First-principles data

monoclinic Rh2SrAs2 (P21/c), point defect La_Sr, substituted fraction x = 1/8
functional: LDA
electronic density of states near the Fermi level (within about 0.4 eV): 0.476 states/eV per atom